Relaxed structures from a DFT study of the aqueous oxidation of the Si-H bond of Si(OH)-H on an edge of a ten-atom cage cut from silicon and capped with H, as on a (100) face (a cluster model of silicon) by ClO⁻; 3 further explicit waters, multistep oxidation

They can include metastable forms and fragments. Learned potentials proposed many of the starting structures.

The reactants' complex (1 Cl, 22 H, 5 O and 10 Si atoms, charge -1, singlet), relaxed in B3LYP-D4 in a continuum of water:
38
pbc="F F F"
O -2.192 1.421 -0.896
Si -0.591 1.553 -1.303
H -0.486 2.756 -2.174
Si 0.192 -0.314 -2.502
Si 2.448 0.006 -3.075
Si 3.747 0.243 -1.135
Si 3.503 -1.643 0.242
Si 1.242 -1.939 0.809
Si 0.08 -2.266 -1.204
Si 0.535 -0.031 1.981
Si 0.74 1.863 0.612
Si 2.996 2.138 0.025
O -3.083 -0.565 0.459
Cl -4.474 -1.051 -0.394
O -3.242 3.164 1.075
O -3.804 0.867 2.592
O -2.43 -2.75 1.902
H -2.511 0.606 -0.362
H -0.611 -0.496 -3.748
H 2.6 1.222 -3.922
H 2.928 -1.161 -3.867
H 5.181 0.414 -1.509
H 4.008 -2.852 -0.467
H 4.324 -1.463 1.473
H 1.109 -3.148 1.674
H 0.74 -3.38 -1.944
H -1.331 -2.665 -0.961
H 1.395 0.121 3.189
H -0.869 -0.174 2.444
H 0.274 3.067 1.362
H 3.815 2.338 1.254
H 3.159 3.348 -0.829
H -2.866 2.673 0.315
H -3.491 2.443 1.695
H -3.578 0.287 1.808
H -4.746 0.716 2.757
H -2.63 -1.949 1.348
H -2.083 -3.4 1.275

The products' complex (1 Cl, 22 H, 5 O and 10 Si atoms, charge -1, singlet), relaxed in B3LYP-D4 in a continuum of water:
38
pbc="F F F"
O -2.24 1.214 0.084
Si -0.653 0.908 -0.258
H 0.674 2.646 0.461
Si -0.586 -0.127 -2.362
Si 1.661 -0.558 -2.884
Si 2.618 -1.94 -1.245
Si 1.422 -3.958 -1.164
Si -0.823 -3.54 -0.62
Si -1.765 -2.152 -2.262
Si -0.917 -2.487 1.475
Si 0.281 -0.472 1.411
Si 2.518 -0.906 0.86
O 0.236 2.306 -0.371
Cl -1.265 4.818 2.812
O -1.32 4.716 -0.392
O -2.653 2.031 2.609
O 1.259 3.218 1.912
H -2.44 1.514 1.014
H -1.187 0.764 -3.399
H 1.759 -1.231 -4.209
H 2.417 0.723 -2.97
H 4.041 -2.219 -1.6
H 1.502 -4.644 -2.484
H 2.027 -4.861 -0.145
H -1.571 -4.831 -0.568
H -3.196 -1.891 -1.94
H -1.715 -2.842 -3.581
H -2.337 -2.218 1.839
H -0.351 -3.398 2.509
H 0.202 0.194 2.745
H 3.289 0.369 0.832
H 3.15 -1.795 1.874
H -0.809 3.892 -0.528
H -1.352 4.8 0.586
H -2.168 1.438 3.204
H -2.211 2.91 2.715
H 0.513 3.767 2.258
H 1.991 3.842 1.784

An intermediate (1 Cl, 22 H, 5 O and 10 Si atoms, charge -1, singlet), relaxed in B3LYP-D4 in a continuum of water:
38
pbc="F F F"
O -1.288 -0.79 1.913
Si -1.443 0.28 0.48
H -2.929 0.359 0.598
Si -0.04 -1.174 -0.776
Si 1.14 -0.06 -2.468
Si 2.352 1.727 -1.546
Si 3.915 0.845 -0.032
Si 2.791 -0.302 1.68
Si 1.585 -2.049 0.675
Si 1.414 1.239 2.795
Si -0.193 2.101 1.316
Si 0.984 3.228 -0.371
O -1.661 1.094 -1.272
Cl -2.713 2.457 -1.343
O -4.066 -2.629 -0.924
O -2.374 -3.181 1.269
O -3.025 -0.755 -2.768
H -1.781 -0.469 2.684
H -0.782 -2.316 -1.387
H 0.253 0.422 -3.562
H 2.129 -0.986 -3.097
H 3.084 2.454 -2.628
H 4.847 -0.081 -0.739
H 4.739 1.947 0.544
H 3.798 -0.864 2.63
H 2.565 -2.88 -0.088
H 0.991 -2.935 1.713
H 2.291 2.322 3.331
H 0.771 0.589 3.973
H -1.018 3.095 2.071
H 0.077 3.936 -1.315
H 1.872 4.268 0.23
H -3.647 -1.967 -1.516
H -3.434 -2.774 -0.186
H -1.975 -2.323 1.577
H -2.928 -3.48 2.005
H -3.766 -0.297 -3.192
H -2.535 -0.053 -2.272
